r2SCAN+rVV10 run on hydroxylated α-Al2O3(0001) slab bearing 15.3 bridging OH per square nanometer of surface, band of the symmetric Si-C stretch of CH3 bonded to Si (one mode per cell) at the reacting site before the step O-SiMe3* + TiCl4 → O-TiCl3* + SiMe3Cl (earlier: SiMe3(NMe2) binds at O-H and loses NMe2 as HNMe2), cell area 1.4 nm² (remark: such values missed their lab check in r2SCAN+rVV10) finished: harmonic wavenumber = 639 cm-1
HSE06 on r2SCAN geometries run on non-crystalline Ga-Zn oxide of metal composition Ga:Zn = 5:1, O atom (bonded to 3 Ga; 3.84 Å from the defect) at interstitial H (charge +1; as a hydroxyl; nearest metals Ga at 2.3 Å, Zn at 2.3 Å, Ga at 2.7 Å, Ga at 3.0 Å and Ga at 3.6 Å) (remark: such values missed their lab check; a learned potential made the glass) finished: quadrupole coupling C_Q of ¹⁷O = 4.66 MHz
ωB97M-V//ωB97X-D3(BJ) run on gas-phase dissociation Mg(OH)(acac)⁻ → Mg(acac) + OH⁻, acac: acetylacetonato (remark: not checked against measurements) finished: dissociation energy at 0 K = 3.51 eV
r2SCAN ΔSCF on r2SCAN+rVV10 geometries run on hydroxylated monoclinic HfO2(001), with 7.6 bridging OH per nm², C atom (in C9H17N2Zr; bonded to 3 H, N and Zr) of the adsorbed product of the step O-H* + ZrCp(NMe2)3 → O-Zr(C5H5)(NMe2)2* + HNMe2, coverage 0.95 per nm² (remark: its lab check passed, but had no case like this; the product may have lower forms) finished: core-level C 1s binding energy (from the vacuum level of the adsorbate-free surface, calibrated to one measured line) = 291.01 eV
TASK on r2SCAN geometries run on Cl-doped ZnTe (F-43m, 5.6×10²⁰ cm⁻³, 3.12% of Te sites substituted), neutral dopant repeated periodically, cell clamped at the dopant-free r2SCAN+rVV10 lattice, SO coupling ignored (remark: not checked against measurements; one dopant per cell can't show mixed charge states) finished: number of free electrons per dopant = 1
HISS run on H interstitial near the amorphous Al2O3/amorphous SiO2 interface, 2.6 Å from interface 1 in a-Al2O3, bonded to 1 O for q = +1 and to 2 Al for q = -1, EF at the VBM of a-Al2O3, relative to H2 molecules (remark: one site in one model; includes a wider rearrangement of the stack; the H stays a proton, with its electrons on the stack's own atoms; not checked against measurements) finished: formation energy (charge 0) = 1.81 eV
HSE06 run on interstitial O near the SiO2/Si0.75Ge0.25(001) interface, with the Si0.75Ge0.25 strained to Si, 1.8 Å deep in Si0.75Ge0.25 from interface 1, bonded to 2 Si in the 0 charge state and to 2 Si in the -2 state (remark: one site in one model; one charge is only metastable; its rebonding leaves an atom further out short of a bond; its depth differs with its charge; this method missed its lab check) finished: transition level above valence band of Si0.75Ge0.25 (-1/-2) = 1.07 eV, transition level below conduction band of Si0.75Ge0.25 (-1/-2) = -0.16 eV, transition level above valence band of amorphous SiO2 (-1/-2) = 4.86 eV, transition level below conduction band of amorphous SiO2 (-1/-2) = 2.61 eV
r2SCAN+rVV10 run on Si(001)-(2×1) surface terminated with hydrogen except at the reaction site, band of the antisymmetric deformation of GeH3 bonded to Ge (2 modes per cell) at the reacting site after the step Ge2H6(g) → Ge2H5* + H* (at the two atoms of one dimer (bare Si and bare Si)), cell area 2.4 nm² (remark: not checked against measurements; the product may have lower forms) finished: infrared intensity (per cell, field normal to the surface) = 21 km/mol
r2SCAN+rVV10 run on ZrS2 (P-3m1, #164), 1T polytype, shear on the (0001) plane along [-1100], all other stress components relaxed (remark: the indices depend on the axes' setting, which may be turned 180° about c from the usual one) finished: strain normal to the plane (at 17.5% shear strain) = 5.2 %
PBEsol run on 2H-WSe2, Cl_{Se}–V_{Se}, 2H polytype, lattice parameters from experiment, C3v defect in the +1 charge state finished: mean distance from Cl to 3 W neighbours (for the defect's Cl) = 2.407 Å
r2SCAN+rVV10 run on Ru(0001) surface with a monolayer of hydrogen adsorbed at fcc hollow sites, C atom (in a molecule with no bond to the surface; bonded to 3 H and O; 3.7 Å above the adsorbate-free surface's top heavy atom; one of 3 alike) of intact adsorbed Hf(OMe)4, surface coverage 0.99 nm⁻² finished: bond length C-H = 1.10 Å, bond length C-O = 1.39 Å
HSE06 (relaxed in HSE06) run on self-trapped holes (a peroxide at charge +2) in amorphous InGaZnO4 of low density (5.53 g/cm³), EF at the CBM, relative to the defect-free film (remark: a learned potential made the glass; not checked against measurements, and a related check on crystals missed) finished: standard deviation over sites at the top of the valence band of the formation energy (charge +2) = 0.47 eV
r2SCAN+rVV10 run on zinc blende AlN with Ti on 2.08% of the cation sites and C on 2.08% of the anion sites, stress-free, one quasi-random Al47TiCN47 cell finished: effective coordination number of C = 4.0, mean bond length of C = 1.930 Å
PW6B95-D3(BJ)//ωB97X-D3(BJ) run on oxidative addition reaction Ir(Me-amd)(CO)2(g) + SiH2Cl2(g) → IrH(Me-amd)(SiHCl2)(CO)2(g), Me-amd: N,N'-dimethylacetamidinate (remark: the same calculation in ωB97M-V missed its lab check on transition metals' reaction enthalpies) finished: reaction enthalpy at 298 K = -72.8 kJ/mol
ωB97M-V/C-PCM//B3LYP-D4 run on Si–F bond-breaking reaction of Si(OH)3-F with water in the aqueous phase, no further explicit waters, etchant at 1 mol/L, associative path (remark: this method missed its lab check; in ωB97M-V/SMD it lies below a neighboring minimum, so is no barrier from that side) finished: Gibbs energy of the first transition state relative to the separated reactants (Si-O forms, 25 °C) = 34.1 kJ/mol
LAK on r2SCAN geometries run on non-crystalline In-Zn oxide of metal composition In:Zn = 1:5, O atom (bonded to 1 In and 3 Zn; 2.20 Å from the defect) at interstitial H (charge +1; as a hydroxyl; nearest metals In at 2.5 Å, Zn at 2.5 Å, Zn at 2.6 Å, Zn at 2.8 Å and Zn at 2.8 Å) (remark: such values missed their lab check; a learned potential made the glass; includes a lasting rearrangement of the glass) finished: quadrupole coupling C_Q of ¹⁷O = -3.15 MHz
r2SCAN run on wurtzite GaN (P63mc, #186), O_{N}–F_{i}, charge 0, Cs symmetry, local vibrational mode: the 5th highest of 5, shared by the defect's O and F, in a phonon gap finished: share of the mode's kinetic energy (on the defect's F) = 0.37, share of the mode's kinetic energy (on the defect's O) = 0.35, share of the mode's kinetic energy (on a Ga 1.87 Å from the defect's O) = 0.06, share of the mode's kinetic energy (on a Ga 2.00 Å from the defect's O, the higher in share of 2 such) = 0.04, share of the mode's kinetic energy (on a Ga 2.00 Å from the defect's O, the lower in share of 2 such) = 0.04, share of the mode's kinetic energy (on a Ga 1.91 Å from the defect's F) = 0.03
HSE06 (partly with r2SCAN force constants) + T-matrix and Boltzmann transport run on zinc-blende GaAs, point defect Cr_{Ga}, neutral charge state, spin moment 3 μB, defect density 1×10²⁰ cm⁻³ (remark: the same calculation in r2SCAN missed its lab check; leaves out scattering by the defect's spin or reorientation; rough, as its electronic state depends on the k-points; rough, as an atom is too loosely held to be harmonic) finished: mean phonon-defect scattering rate from the mass change alone (0.5 THz) = 0.00067 ns⁻¹, mean phonon-defect scattering rate from the mass change alone (1 THz) = 0.013 ns⁻¹, mean phonon-defect scattering rate from the mass change alone (1.5 THz) = 0.091 ns⁻¹, mean phonon-defect scattering rate from the mass change alone (2 THz) = 0.66 ns⁻¹, mean phonon-defect scattering rate from the mass change alone (3 THz) = 3.6 ns⁻¹, mean phonon-defect scattering rate from the mass change alone (4 THz) = 0.54 ns⁻¹
HSE06 run on interstitial C defect in the near-interface region of an Al2O3/4H-SiC(0001) stack, d = 4.4 Å on the 4H-SiC side of interface 1 with Al2O3, Si face (0001), bonding 1C+2Si (q = +2), 1C+3Si (q = -2) (remark: one site in one model; this method missed its lab check) finished: vertical level above valence band of 4H-SiC (charge +1 to 0) = 2.23 eV, relaxation energy after the vertical transition (charge +1 to 0) = 0.61 eV, vertical level above valence band of 4H-SiC (charge 0 to +1) = 1.09 eV, relaxation energy after the vertical transition (charge 0 to +1) = 0.52 eV, mass-weighted displacement ΔQ between the charge states (+1/0) = 1.6 amu^½ Å
LAK on r2SCAN geometries run on non-crystalline In-Zn oxide of metal composition In:Zn = 1:1, O atom (bonded to 2 In and 2 Zn; 3.26 Å from the defect) at an O vacancy (charge +2; the missing O was bonded to 4 In; nearest metals In at 1.7 Å, In at 2.5 Å, In at 2.7 Å, In at 2.7 Å and Zn at 3.5 Å) (remark: such values missed their lab check; a learned potential made the glass; the structure isn't a minimum in HSE06) finished: quadrupole coupling C_Q of ¹⁷O = 2.21 MHz
PBEsol run on Be-Si co-doped h-BN-like GaN (12.5% Be, 12.5% Si of cation sites), constrained to be planar, unstressed, disorder represented by a single Ga36Be6Si6N48 quasirandom cell (remark: not checked against measurements) finished: energy relative to the wurtzite phase = 440.8 meV per formula unit
HSE06 run on rock-salt PbSe (Fm-3m, #225), point defect Na_{i} finished: distance from the Na atom to its nearest neighbour, Se (charge +1) = 2.77 Å
PBEsol on r2SCAN geometries run on Re (P63/mmc, #194), Na diffusion via vacancies, substitutional on the Re site, paired with V_Re (remark: the same calculation in r2SCAN missed its lab check on differences between solutes) finished: activation energy of diffusion with equilibrium vacancies = 4.69 eV, activation energy of diffusion at a fixed vacancy concentration = 1.19 eV
RPBE//r2SCAN+rVV10 run on hydrogen-terminated Ge(110) surface, neutral Ga atom on Ge's site, 1.36 nm² surface cell (remark: r2SCAN+rVV10 missed its lab check) finished: segregation energy from the sixth atomic layer to the top atomic layer (negative if favourable) = 0.20 eV, segregation energy from the sixth atomic layer to the second atomic layer (negative if favourable) = 0.08 eV, segregation energy from the sixth atomic layer to the third atomic layer (negative if favourable) = 0.03 eV, segregation energy from the sixth atomic layer to the fourth atomic layer (negative if favourable) = 0.00 eV, segregation energy from the sixth atomic layer to the top atomic layer, with that site's H gone to the gas as ½ H2 (negative if favourable) = 0.07 eV